| Compound | Symmetry | System | Method | Remark | Result |
|---|---|---|---|---|---|
| CrIrNi | P2_1/m | (0 1 0) surface plane, 4.2 Å film | PET-OMat-S (machine-learned potential) | - | surface formation energy 2.36 J m-2 |
| Cs2PbPdCl6 | Fm-3m | Cu dopant on a Pd site (CuPd), 1 in 4 | DFT-PBEsol | doubtful | substitutional energy -0.48 eV |
| VNbCSn | P-6m2 | (11-20) surface, 7.9 Å film | DFT-HSE06 | - | computed band gap E_g 0.00 eV |
| MgYAu4Zn2 | R-3m | (11-20) surface, 9.0 Å film | DFT-r2SCAN | - | E_vac − E_F 4.28 eV |
| BaCaPb | Pnma | (1 0 0) surface plane, 8.8 Å film | PET-OMat-S (machine-learned potential) | doubtful: the cell's symmetry or starting geometry may have kept it from a lower structure | surface formation energy 0.59 J m-2 |
| Pd8Cd5Au3Bi2 | Cm | - | DFT-HSE06 | - | electronic DOS in a window of about ±0.4 eV centered on the Fermi energy 0.305 states/eV per atom |
| cadmium tin phosphide chalcopyrite | - | Ta dopant on a Sn site (TaSn), 1 in 8 | Hartree-Fock | - | total magnetic moment per cell 1 μB; largest on-site spin moment 0.781 μB |
| BaOsF6 | R-3 | (11-20) surface, 3.7 Å film | DFT-PBEsol | - | ionization energy 4.89 eV |
| Hf5Ru4Co | P4/mmm | (1 1 0) surface plane, 6.8 Å film | DFT-PBEsol | - | surface formation energy 2.44 J m-2 |
| LaIrAl6 | P4/mmm | neutral Ir vacancy, 32-atom cell | DFT-PBEsol | - | electronic DOS in a window of about ±0.4 eV centered on the Fermi energy 0.325 states/eV per atom |
| TiNb2Ge6 | C222 | - | PET-OMat-S (machine-learned potential) | - | enthalpy of formation -0.37 eV/atom |
| Ca6Pt5Ag | Cmmm | (0 1 0) surface plane, 22.0 Å film | DFT-r2SCAN | - | surface formation energy 0.83 J m-2 |
| Zn8S6TeSe | Pm | - | DFT-PBEsol | - | theoretical density 4.653 g cm⁻³; average nearest-neighbor distance 2.339 Å; a 6.703 Å; b-axis lattice constant 3.876 Å; lattice parameter c 12.86 Å; conventional unit cell angle β 100.1 degrees |
| MgGaAlS3Se | P1 | - | DFT-r2SCAN | - | m_h* (harmonic average over directions) 1.328 mₑ |
| ordered Ga0.5Al0.5N | - | (010)-oriented film, about 8 Å thick | WC | - | computed minimum direct band gap 1.807 eV |
| NiAgCu2 | R-3m | - | DFT-r2SCAN | - | enthalpy of formation 0.16 eV/atom |
| 2H-gold | - | Zn on a lattice site (ZnAu), 1 in 36 | DFT-HSE06 | - | electronic DOS in a window of about ±0.4 eV centered on the Fermi energy 0.277 states/eV per atom |
| Sr3AgIn | Cmcm | (001) surface, 11.3 Å film | r2SCAN+D3(BJ)-ATM | - | surface formation energy 0.59 J m-2 |
| La2AuCu4Sn3 | C222 | Li dopant on a Cu site (LiCu) (site 1 of 3), 1 in 12 | DFT-PBEsol | - | substitutional energy -0.31 eV |
| Zr3O2 | R-3c | (10-11) surface, 9.2 Å film | DFT-HSE06 | - | E_vac − E_F 2.81 eV |
| Hf5TiN5 | C2/m | (1 0 0) surface plane, 14.1 Å film | optB88-vdW | doubtful: it includes the strain energy of another functional's geometry | surface formation energy 3.15 J m-2 |
| Y3NiIn3Si2 | P31m | neutral antisite Y on the In sublattice (YIn), 27-atom cell | DFT-r2SCAN | - | electronic DOS in a window of about ±0.4 eV centered on the Fermi energy 0.460 states/eV per atom |
| U2RuC2 | I4/mmm | (0 0 1) surface plane, 6.2 Å film | DFT-PBEsol | - | E_vac − E_F 3.24 eV |
| Ru4NiGe5 | C2/m | - | DFT-PBEsol | - | electronic DOS in a window of about ±0.4 eV centered on the Fermi energy 0.542 states/eV per atom |